Calculated properties

Ca₂PoBr₂ in R3̄m by rev-vdW-DF2 => calculated band gap 2.20 eV